First-principles data

Calculations on a Cd$_2$ZnS$_2$Te(0 1 0) slab (Cm, no. 8) (6.2 Å film) with PET-OMat-S (machine-learned potential) yield a surface energy per unit area of 0.3 J m-2.

Calculations on a TiTaO$_4$(0 1 0) slab (P2/c, no. 13) (5.6 Å film) with PET-OMat-S (machine-learned potential) yield a surface energy per unit area of 0.9 J m-2.

Calculations on the (11-20) surface of CoCu2Al (R3m) (3.9 Å film) with r²SCAN (remark: doubtful: it includes the strain energy of another functional's geometry) yield a surface energy per unit area of 1.7 J m-2.

Calculations on a (1 1 0) slab of YbB$_6$ (ytterbium hexaboride) (Pm-3m, no. 221) (14.5 Å film) with PET-OMat-S (machine-learned potential) yield a surface energy per unit area of 2.3 J m-2.

With MACE-MPA-0 (machine-learned potential), we obtain for the (100) surface of CoNi3Al3 (Imm2) (6.6 Å film) a surface energy per unit area of 1.8 J m-2.

Calculations on the (11-20) surface of SnSi8C (R3m) (7.5 Å film) with SCAN+rVV10 (remark: doubtful: it includes the strain energy of another functional's geometry) yield a surface energy per unit area of 1.0 J m-2.

With GGA-PBEsol, we obtain for a Tl$_2$ZrSe$_3$(0 1 0) slab (P2$_1$/m, no. 11) (8.0 Å film) a surface energy per unit area of 0.3 J m-2.

With GGA-PBEsol, we obtain for a Sc$_4$Pt$_2$Ag(10-11) slab (R-3m, no. 166) (3.9 Å film) a surface energy per unit area of 1.4 J m-2.

Calculations on a Pd$_5$Se(0 1 0) slab (C2/m, no. 12) (6.5 Å film) with r²SCAN yield a surface energy per unit area of 1.1 J m-2.

With mBEEF, we obtain for the (010) surface of Hf3Pd2NiGaAl2 (Amm2) (12.2 Å film) (remark: doubtful: it includes the strain energy of another functional's geometry) a surface energy per unit area of 2.1 J m-2.

With GGA-PBEsol, we obtain for a Rb$_2$MgClBr$_3$(1 0 0) slab (Immm, no. 71) (12.5 Å film) a surface energy per unit area of 0.2 J m-2.

With r²SCAN, we obtain for the (110) surface of GaTaO4 (C2/m) (3.6 Å film) a surface energy per unit area of 0.8 J m-2.

With r²SCAN, we obtain for a Ru$_7$Co(11-20) slab (P-6m2, no. 187) (5.4 Å film) (remark: doubtful) a surface energy per unit area of 3.3 J m-2.

With PBEsol+SOC, we obtain for the (11-20) surface of GdPtP (P-6m2) (4.1 Å film) a surface energy per unit area of 1.6 J m-2.

With r2SCAN+SOC, we obtain for a Sc$_2$SbSe(11-20) slab (P-6m2, no. 187) (9.8 Å film) (remark: doubtful: it includes the strain energy of another functional's geometry) a surface energy per unit area of 1.0 J m-2.

Calculations on a V$_5$MnRu$_4$(1 1 0) slab (P4/mmm, no. 123) (8.3 Å film) with GGA-PBEsol yield a surface energy per unit area of 2.8 J m-2.

With GGA-PBEsol, we obtain for the (100) surface of ZrNbGa (I4/mmm) (3.8 Å film) a surface energy per unit area of 2.2 J m-2.

Calculations on the (001) surface of ReAl12 (Im-3) (7.5 Å film) with GGA-PBEsol yield a surface energy per unit area of 1.3 J m-2.

Calculations on an AuAsO$_3$(1 0 0) slab (C2/m, no. 12) (9.7 Å film) with r²SCAN yield a surface energy per unit area of 0.6 J m-2.

With r2SCAN+rVV10, we obtain for a Fe$_5$Co$_2$Pt$_2$Ni(1 1 0) slab (P4mm, no. 99) (3.8 Å film) (remark: doubtful: it includes the strain energy of another functional's geometry) a surface energy per unit area of 2.6 J m-2.

With r²SCAN, we obtain for a Ba$_2$Cu$_2$BiS$_5$(0 1 0) slab (C2/m, no. 12) (8.1 Å film) a surface energy per unit area of 0.5 J m-2.

Calculations on an Au$_2$Ag$_6$Sb(0 1 0) slab (Immm, no. 71) (8.7 Å film) with r²SCAN yield a surface energy per unit area of 0.9 J m-2.

With r²SCAN, we obtain for a HgZn$_2$S$_3$(11-20) slab (P3m1, no. 156) (5.8 Å film) a surface energy per unit area of 0.4 J m-2.

With r2SCAN+SOC, we obtain for a BaMg$_2$Au(11-20) slab (R3m, no. 160) (4.8 Å film) (remark: doubtful: it includes the strain energy of another functional's geometry) a surface energy per unit area of 0.6 J m-2.

With LDA, we obtain for a LaZn$_2$In(0 0 1) slab (Pmma, no. 51) (15.3 Å film) (remark: doubtful: it includes the strain energy of another functional's geometry) a surface energy per unit area of 0.8 J m-2.

Calculations on the (11-20) surface of CsSrSbBr6 (P312) (11.4 Å film) with GGA-PBEsol yield a surface energy per unit area of 0.1 J m-2.

With GGA-PBEsol, we obtain for the (10-10) surface of WMoC (P-3m1) (7.9 Å film) a surface energy per unit area of 3.4 J m-2.

Calculations on a BaRh$_4$Sn$_6$(0 0 1) slab (I-42m, no. 121) (9.6 Å film) with HSE06 (remark: doubtful: it includes the strain energy of another functional's geometry) yield a surface energy per unit area of 1.0 J m-2.

Calculations on a Pb$_2$SO$_4$F$_2$(0 0 1) slab (C2/c, no. 15) (8.2 Å film) with GGA-PBEsol yield a surface energy per unit area of 0.3 J m-2.

Calculations on the (100) surface of AuAl8 (I4/mmm) (8.5 Å film) with GGA-PBEsol yield a surface energy per unit area of 1.2 J m-2.

Calculations on an InGa$_2$BAs$_4$(0 1 0) slab (Cm, no. 8) (9.8 Å film) with HSE06 yield a surface energy per unit area of 0.5 J m-2.

Calculations on a Mg$_4$NbPd$_5$(1 1 0) slab (P4/mmm, no. 123) (8.3 Å film) with HSEsol (remark: doubtful: it includes the strain energy of another functional's geometry) yield a surface energy per unit area of 1.5 J m-2.